{"compound": "intermetallic CoPt4Be", "space_group": "P4/mmm", "method": "r²SCAN", "formation energy [eV/atom]": -0.37}
{"compound": "Cu2ZrTeSeS", "space_group": "C2/m", "method": "r²SCAN", "formation energy [eV/atom]": -0.82}